r2SCAN meta-GGA run on MoY2O6 (P42/mnm) finished: static dielectric constant κ = 33.2
r²SCAN+rVV10 run on TaS4 (C2/c), 300 K finished: κ-weighted median phonon group velocity for transport along the least conductive direction = 1.0 km s⁻¹, median relaxation time τ of the heat carriers in the most thermally resistive direction = 23 ps